{"compound": "Mg4Sc3Si8O24", "space_group": "P2", "method": "r2SCAN meta-GGA", "density of electronic states at εF [per eV per atom]": 0.19}
{"compound": "Ca-In-Ga compound Ca2InGa", "space_group": "P4/mmm", "method": "r2SCAN meta-GGA", "density of electronic states at εF [per eV per atom]": 0.45}
{"compound": "Zr7As4 (zirconium arsenide)", "space_group": "C2/m", "method": "r2SCAN meta-GGA", "density of electronic states at εF [per eV per atom]": 0.61}
{"compound": "Tl3Mn2CrS6 (thallium manganese chromium sulfide)", "space_group": "C2/m", "method": "r2SCAN meta-GGA", "density of electronic states at εF [per eV per atom]": 0.34}
{"compound": "Hf-Zr compound HfZr4", "space_group": "Imma", "method": "r2SCAN meta-GGA", "density of electronic states at εF [per eV per atom]": 1.05}
{"compound": "Ta-Fe-Ni compound Ta2FeNi9", "space_group": "P4/mmm", "method": "r2SCAN meta-GGA", "density of electronic states at εF [per eV per atom]": 0.71}
{"compound": "Ca2Pd4GeSb3", "space_group": "P-4m2", "method": "r2SCAN meta-GGA", "density of electronic states at εF [per eV per atom]": 0.50}
{"compound": "Fe-Ga compound Fe5Ga3", "space_group": "Cmmm", "method": "r2SCAN meta-GGA", "density of electronic states at εF [per eV per atom]": 0.36}
{"compound": "LiIrSb (lithium iridium antimonide)", "space_group": "P4/nmm", "method": "r2SCAN meta-GGA", "density of electronic states at εF [per eV per atom]": 0.46}
{"compound": "CaLaSi2 (calcium lanthanum silicide)", "space_group": "Pmc21", "method": "r2SCAN meta-GGA", "density of electronic states at εF [per eV per atom]": 0.58}
{"compound": "Ag-Ga-Al compound AgGaAl", "space_group": "C2/m", "method": "r2SCAN meta-GGA", "density of electronic states at εF [per eV per atom]": 0.27}
{"compound": "Ag6RhF12 (silver rhodium fluoride)", "space_group": "R-3", "method": "r2SCAN meta-GGA", "density of electronic states at εF [per eV per atom]": 0.30}